Compound  System  Theory  Remark  ²⁷Al isotropic hyperfine coupling constant [MHz]  ²⁷Al dipolar hyperfine coupling b (A∥ = a_iso + 2b) [MHz]
sapphire (aluminum(III) oxide)  Re-for-Al substitution (Re(Al)), charge -1, spin 1/2, about C1 symmetry, nucleus: Al with 6 O at 1.81 to 2.00 Å, 3.28 Å from the atom with the most spin  HSE06 hybrid DFT  the isotropic part lacks core polarization  9.77  0.79
aluminium nitride  Mn-for-Al substitution (Mn(Al)), charge -1, spin 5/2, about C3v symmetry, nucleus: Al with 4 N at 1.89 Å, 4.99 Å from the atom with the most spin  HSE06 hybrid DFT  the isotropic part lacks core polarization  1.29  0.25